formula; space group; case; theory; remark; result; expt.
NbTi2; -; (001)-cut slab, about 13 Å thick, with Zr for the outermost Ti; HSE; -; workfunction 3.26 eV; -
BaAu; Pnma; (100) surface, 4.1 Å film; HSE; doubtful: it includes the strain energy of another functional's geometry; specific surface energy 0.53 J m-2; -
Rh2CoSeS3; R-3m; -; HSE; doubtful: it includes the strain energy of another functional's geometry; ΔH_f -0.43 eV atom⁻¹; -
KMnSbI6; P312; (11-20) surface, 3.8 Å film; HSE; doubtful: a label or description may not fit the structure that was computed; theoretical VBM–CBM gap 2.36 eV; -
Co4Pt3; I4/mmm; -; r²SCAN; -; average volume per atom 12.9 Å^3/atom; -
(10-11) hcp Ag surface; P6_3/mmc; 4.4 Å film; HSE; -; theoretical VBM–CBM gap 0.00 eV; bulk Ag (phase not stated): band gap = 0 eV (a metal, no gap)
Ti2WTa2C5; R-3m; neutral Ti vacancy, 40-atom cell, from the pure elements; PET-OMat-S (machine-learned potential); -; ΔE_f 5.16 eV; -
BiZn3I3; Pm; -; r²SCAN; -; hole eff. mass (directional harmonic avg.) 0.152 m_0; -